DFT results

At the harmonic transition-state theory on r2SCAN+rVV10//rev-vdW-DF2 level, Al(N(CH3)2)3F* → Al(N(CH3)2)3* + F* on the Al/Rh-terminated RhAl(110) surface (remark: the same calculation in rev-vdW-DF2 missed its lab check on barriers) shows a log10 of the forward rate constant in s⁻¹ at 200 °C of 3.2, a log10 of the forward rate constant in s⁻¹ at 300 °C of 5.1, a log10 of the forward rate constant in s⁻¹ at 400 °C of 6.5 and a log10 of the reverse rate coefficient in s⁻¹ per surface site at 300 °C, for unit coverages of the reacting species of 7.6.

According to harmonic transition-state theory on RPBE//rev-vdW-DF2, the cyclo[CH(SiI)CHCHCHCH](a) → Cp(a) + SiI(a) step on a CoSi2(111) slab with Si termination has a log10 of the forward rate constant in s⁻¹ at 200 °C of 10.7, a log10 of the forward rate constant in s⁻¹ at 300 °C of 11.3, a log10 of the forward rate constant in s⁻¹ at 400 °C of 11.8 and a log10 of the reverse rate coefficient in s⁻¹ per surface site at 300 °C, for unit coverages of the reacting species of 7.8.

At the harmonic transition-state theory on optB88-vdW//rev-vdW-DF2 level, the reaction RhH(CO)3* → Rh(CO)3* + H* on Rh(111) (remark: the same calculation in rev-vdW-DF2 missed its lab check on barriers) shows a log10 of the forward rate constant in s⁻¹ at 200 °C of 10.8, a log10 of the forward rate constant in s⁻¹ at 300 °C of 11.2, a log10 of the forward rate constant in s⁻¹ at 400 °C of 11.4 and a log10 of the reverse rate coefficient in s⁻¹ per surface site at 300 °C, for unit coverages of the reacting species of 9.0.

According to harmonic transition-state theory on RPBE//rev-vdW-DF2, the reaction Mo((CH3)3CN)* → Mo(CH3C(CH2)(CH3)N)* + H* on Mo(110) (remark: a bond is so stretched that an adsorbate may be little more than its pieces; a ligand is bound by another atom than usual; the barrier may be too low, as DFT didn't follow the whole path) has a log10 of the forward rate constant in s⁻¹ at 200 °C of 5.1, a log10 of the forward rate constant in s⁻¹ at 300 °C of 6.4 and a log10 of the forward rate constant in s⁻¹ at 400 °C of 7.3.

At the harmonic transition-state theory on RPBE//rev-vdW-DF2 level, the dissociation of adsorbed CCHCHC(C)O into adsorbed CCHCHCC and O on Ir(211) (remark: the barrier may be far too high, as the path may not begin at the reactant's lowest pose) shows a log10 of the forward rate constant in s⁻¹ at 200 °C of -1.1, a log10 of the forward rate constant in s⁻¹ at 300 °C of 1.4, a log10 of the forward rate constant in s⁻¹ at 400 °C of 3.2 and a log10 of the reverse rate coefficient in s⁻¹ per surface site at 300 °C, for unit coverages of the reacting species of -2.7.

According to harmonic transition-state theory on r2SCAN+rVV10//rev-vdW-DF2, CH2N* → HCN* + H* on the Al-terminated θ-CuAl2(001) surface (remark: the same calculation in rev-vdW-DF2 missed its lab check on barriers; the surface itself rearranges) has a log10 of the forward rate constant in s⁻¹ at 200 °C of -0.1, a log10 of the forward rate constant in s⁻¹ at 300 °C of 2.3, a log10 of the forward rate constant in s⁻¹ at 400 °C of 3.9 and a log10 of the reverse rate coefficient in s⁻¹ per surface site at 300 °C, for unit coverages of the reacting species of 10.9.

At the harmonic transition-state theory on RPBE//rev-vdW-DF2 level, the surface step RuF* + H* → Ru* + HF* on the Ru(0001) surface (remark: the saddle is only one stage's, and another may be higher; DFT didn't follow the whole path) shows a log10(kf/s⁻¹) at 200 °C, per site at unit coverages of -3.1, a log10(kf/s⁻¹) at 300 °C, per site at unit coverages of -0.2, a log10(kf/s⁻¹) at 400 °C, per site at unit coverages of 1.9 and a log10 of the reverse rate coefficient in s⁻¹ per surface site at 300 °C, for unit coverages of the reacting species of 12.2.

At the harmonic transition-state theory on rev-vdW-DF2 level, the elementary step Me-amd_ads + H2O_ads → HMe-amd_ads + OH_ads on the (111) facet of Ni (HMe-amd: N,N'-dimethylacetamidine, Me-amd: N,N'-dimethylacetamidinate) (remark: this method missed its lab check on barriers) shows a log10(kf/s⁻¹) at 200 °C, per site at unit coverages of 9.1, a log10(kf/s⁻¹) at 300 °C, per site at unit coverages of 9.3, a log10(kf/s⁻¹) at 400 °C, per site at unit coverages of 9.4 and a log10 of the reverse rate coefficient in s⁻¹ per surface site at 300 °C, for unit coverages of the reacting species of 10.8.

At the harmonic transition-state theory on RPBE//rev-vdW-DF2 level, the reaction Ti(CH3NCH2)(N(CH3)2)2(Cp)* → Ti(N(CH3)2)2(Cp)* + CH3NCH2* on Si-terminated C49-TiSi2(021) (axes a < c < b) shows a log10 of the forward rate constant in s⁻¹ at 200 °C of -1.1, a log10 of the forward rate constant in s⁻¹ at 300 °C of 1.2, a log10 of the forward rate constant in s⁻¹ at 400 °C of 2.9 and a log10 of the reverse rate coefficient in s⁻¹ per surface site at 300 °C, for unit coverages of the reacting species of -0.5.

At the harmonic transition-state theory on rev-vdW-DF2 level, ring cleavage of cyclo[CCCHCHCHCHCHCH](a) to give CHCHCHCHCCCHCH(a) on IrSi (Si-terminated (011) surface, cell edges b < a < c) (remark: this method missed its lab check on barriers) shows a log10 of the forward rate constant in s⁻¹ at 200 °C of -0.6, a log10 of the forward rate constant in s⁻¹ at 300 °C of 2.0, a log10 of the forward rate constant in s⁻¹ at 400 °C of 3.7 and a decadic logarithm of the backward rate coefficient in s⁻¹ at 300 °C of -2.4.

According to harmonic transition-state theory on RPBE//rev-vdW-DF2, the splitting of surface-bound CH3CHCH into surface-bound CH3CCH and one hydrogen adatom on the molybdenum/silicon-terminated (110) face of tetragonal MoSi2 has a log10 of the forward rate constant in s⁻¹ at 200 °C of 9.6, a log10 of the forward rate constant in s⁻¹ at 300 °C of 10.1, a log10 of the forward rate constant in s⁻¹ at 400 °C of 10.5 and a log10 of the reverse rate coefficient in s⁻¹ per surface site at 300 °C, for unit coverages of the reacting species of 6.7.

According to harmonic transition-state theory on optB88-vdW//rev-vdW-DF2, the surface reaction MoO(NH)Cl3(ads) → MoOCl3(ads) + NH(ads) on Mo/N-terminated β-Mo2N(001) (remark: the same calculation in rev-vdW-DF2 missed its lab check on barriers) has a log10 of the forward rate constant in s⁻¹ at 200 °C of 2.3, a log10 of the forward rate constant in s⁻¹ at 300 °C of 4.2, a log10 of the forward rate constant in s⁻¹ at 400 °C of 5.5 and a log10 of the reverse rate coefficient in s⁻¹ per surface site at 300 °C, for unit coverages of the reacting species of -1.9.